ωB97X-D3(BJ) gives the gas-phase ligand-exchange reaction WO₂Cl₂ + SiH₂I₂ → WO₂ClI + SiH₂ClI a r(W–I) for the bond formed in the first product of 2.58 Å, a Mayer bond order (MBO) of the newly formed W–I bond in the first product of 1.13, a W Hirshfeld charge (first product) of 0.70 e, a distance between the newly bonded Si and Cl atoms in the second product of 2.04 Å, a Mayer bond order of the new Si-Cl bond in the second product of 1.18 and a net charge on Si in the second product from Hirshfeld population analysis of 0.30 e.